{"compound": "AlW3V4", "space_group": "Pmmm", "system": "(001) surface", "method": "r²SCAN", "E_ads of H2O (r2SCAN) [eV]": -0.75, "E_ads of NH3 (r2SCAN) [eV]": -1.07, "r2SCAN adsorption energy difference (H2O minus NH3) [eV]": 0.322}
{"compound": "Ca2Cu3", "space_group": "Cmcm", "system": "(010) surface, slab: large", "method": "r²SCAN", "E_ads of H2O (r2SCAN) [eV]": -0.76, "E_ads of NH3 (r2SCAN) [eV]": -0.72, "r2SCAN adsorption energy difference (H2O minus NH3) [eV]": -0.042}
{"compound": "Ru3MnCu3CaO12", "space_group": "R-3", "system": "(02-21) surface, slab: large", "method": "r²SCAN", "E_ads of H2O (r2SCAN) [eV]": -1.20, "E_ads of NH3 (r2SCAN) [eV]": -1.53, "r2SCAN adsorption energy difference (H2O minus NH3) [eV]": 0.329}
{"compound": "Rh3Er2Ge", "space_group": "R-3m", "system": "(01-12) surface", "method": "r²SCAN", "E_ads of H2O (r2SCAN) [eV]": -1.21, "E_ads of NH3 (r2SCAN) [eV]": -1.25, "r2SCAN adsorption energy difference (H2O minus NH3) [eV]": 0.038}
{"compound": "Co4FeMn3", "space_group": "P4/mmm", "system": "(001) surface", "method": "r²SCAN", "E_ads of H2O (r2SCAN) [eV]": -0.62, "E_ads of NH3 (r2SCAN) [eV]": -0.86, "r2SCAN adsorption energy difference (H2O minus NH3) [eV]": 0.24}
{"compound": "Ta6W5Ir", "space_group": "Immm", "system": "(001) surface", "method": "r²SCAN", "E_ads of H2O (r2SCAN) [eV]": -0.80, "r2SCAN adsorption energy difference (H2O minus NH3) [eV]": 0.311}
{"compound": "MnCu2Te2", "space_group": "F-43m", "system": "(100) surface", "method": "r²SCAN", "E_ads of H2O (r2SCAN) [eV]": -0.68, "E_ads of NH3 (r2SCAN) [eV]": -1.02, "r2SCAN adsorption energy difference (H2O minus NH3) [eV]": 0.334}
{"compound": "RuCaSi", "space_group": "P4/nmm", "system": "(001) surface", "method": "r²SCAN", "E_ads of H2O (r2SCAN) [eV]": -0.76, "E_ads of NH3 (r2SCAN) [eV]": -0.73, "r2SCAN adsorption energy difference (H2O minus NH3) [eV]": -0.027}